Formula, Space group, System, Functional, Remark, Result
trigonal HgCd2SSe2, "P3m1, trigonal", "(11-20) face, 8.5 Å slab", HISS, -, calculated smallest valence-to-conduction band gap at the same k-point 2.272 eV
tetragonal Pt3Mo, "I4/mmm, tetragonal", "(1 0 0) face, 7.7 Å slab", BLYP, -, density of states within about 0.2 eV of the Fermi energy 0.867 states/eV per atom
trigonal Al2Ti6O, "P-3m1, trigonal", "(0001) face, 9.3 Å slab", SCAN+rVV10, -, calculated band gap Eg 0.0 eV
orthorhombic GaIn4P4Sb, "Imm2, orthorhombic", -, hybrid DFT (HSE06), doubtful: it includes the strain energy of another functional's geometry, enthalpy of formation -0.3 eV/atom
ScAuGa, P31m, "Li substituting for Au (next to 6 Ga and 3 Sc), 1 in 9", PET-OMat-S (machine-learned potential), -, ΔE_sub 0.8 eV
AlPSiS, -, "neutral Si-on-Al antisite (SiAl) in a sheet, 48-atom cell, chemical potentials of the pure elements", r2SCAN+D4, -, energy of formation 2.9 eV
orthorhombic Al2GaPAs2, "Immm, orthorhombic", -, DFT (r2SCAN), -, a-axis lattice constant 3.628 Å; unit-cell parameter b 5.194 Å; lattice constant c 11.29 Å; mass per unit volume 4.753 g cm⁻³; average nearest-neighbor distance 2.557 Å; shortest interatomic contact 2.512 Å
tetragonal Al8Cu3Ni3Ir2, "P4mm, tetragonal", -, DFT (LDA), -, density of states within about 0.4 eV of the Fermi energy 0.336 states/eV per atom
delafossite CuYO2, "R-3m, rhombohedral", "Nb-on-Cu substitution (NbCu), with 14.3% niobium", MS1, "doubtful: the cells may differ in a second way, such as a distortion that only some of them made, so their differences needn't come from the stated change", max. atomic spin moment ms 1.074 μB
monoclinic Ga3Pt2Rh10La6As9, "P2, monoclinic", dopants far apart, BEEF-vdW, -, density of states within about 0.4 eV of the Fermi energy 0.682 states/eV per atom
Co3Nb, -, "(0001) film, thickness ~14 Å, Rh replacing the outermost Co atoms", HSEsol, -, density of states within about 0.2 eV of the Fermi energy 0.542 states/eV per atom
orthorhombic AgCu, "Pmma, orthorhombic", -, PBEsol+D3, -, density of states within about 0.4 eV of the Fermi energy 0.326 states/eV per atom
Ni2Cu2Al2In, Amm2, -, PET-OMat-S (machine-learned potential), -, Hill-averaged shear modulus GH 34.10 GPa; VRH Young's modulus 94.00 GPa; highest phonon frequency at q = 0 for the cell used in the calculation 309.1 cm^-1; ΔH_mix relative to Ni2Cu2Al3 (I4mm) and Ni2Cu2In3 (I4mm) 45.64 meV per atom; VRH Poisson's ratio 0.378; aggregate compressional wave velocity VP 4.889 km/s
tetragonal AlInLi2Se4, "I-42m, tetragonal", "Ti-on-In substitution (TiIn), 1 of 4 replaced", DFT (PBEsol), -, ΔE_sub -0.4 eV
trigonal In8Co, "P31m, trigonal", "Mg-on-In substitution (MgIn) (next to 9 In), 1 of 24 replaced", DFT (PBEsol), -, ΔE_sub 0.0 eV
tetragonal Mo2NbTa, "P4/mmm, tetragonal", "(1 1 0) face, 9.0 Å slab", DFT (LDA), -, density of states within about 0.2 eV of the Fermi energy 0.936 states/eV per atom